Simulation summary

crystal; system; theory; ¹⁴N principal hyperfine coupling constant (smallest in magnitude) [MHz]; ¹⁴N principal hyperfine coupling constant (middle by magnitude) [MHz]; largest-magnitude principal value of the ¹⁴N hyperfine tensor [MHz]; core spin-polarisation contribution to the ¹⁴N Fermi contact term [MHz]
aluminium nitride; substitutional gold impurity at the aluminum site, charge 0, spin 1, about C1 symmetry, nucleus: N with 3 Al at 1.87 to 1.88 Å and 1 Au at 2.17 Å, 2.17 Å from the atom with the most spin; HSE06 hybrid DFT; 2.13; 3.41; 29.3; -9.31